[BEEF-vdW] Sc4IrCoNi2 (R-3m), Ti at the Sc position (Ti_Sc) (8-fold site), 1 in every 16 substituted: DOS near E_F (about ±0.4 eV) = 0.674 states/eV per atom
[r²SCAN] Cs2Pt2NiSe4 (Fmmm): computed VBM–CBM gap = 1.03 eV